DFT results

MgHfIr₂(110) slab (space group Fm-3m), 6.7 Å thin film by r2SCAN meta-GGA (remark: doubtful) → density of states within about 0.2 eV of the Fermi energy 0.521 states/eV per atom
MnFe₈Pt₃ (space group P2/m), Pb-for-Pt substitution (Pb_Pt) (next to 11 Fe and 1 Mn), 1/6 substitution by MS0 (remark: not the ground state) → density of states within about 0.4 eV of the Fermi energy 0.653 states/eV per atom, electron spin polarization in an energy window around E_F -43.35 %, net μ_spin per cell 53.97 Bohr magnetons, maximum site-projected spin moment 3.692 Bohr magnetons